DFT results

When half-Heusler TaIrGe (on the lattice of TaIrSi) is calculated with DD-RSH-CAM, the calculated E_g^dir is 2.118 eV. We ran r2SCAN+D4 on CsRb3TeHI in Imm2, #44 and found that its calculated E_g^dir is 2.540 eV.